First-principles data

- Be1 Se4 Zn3 [P-43m]: r2SCAN magnetization M 0.00 Bohr magnetons per atom
- ordered W0.125Mo0.875O3 [Cm]: r²SCAN+U magnetization M 0.00 Bohr magnetons per atom
- ordered Ta0.5Nb0.5Ni3 [P4/mmm]: r2SCAN magnetization M 0.00 Bohr magnetons per atom
- As2 C3 Zr5 [R-3m]: r2SCAN magnetization M 0.00 Bohr magnetons per atom
- Ni2 O8 Te3 [C2/c]: r2SCAN magnetization M 0.00 Bohr magnetons per atom
- Be1 S2 Zn1 [I-42d]: HSE06 magnetization M 0.00 Bohr magnetons per atom
- Ge3 Mo1 Ru3 Si1 [R3]: r2SCAN magnetization M 0.00 Bohr magnetons per atom
- Hf1 Mo1 N1 [P4/nmm]: r2SCAN magnetization M 0.00 Bohr magnetons per atom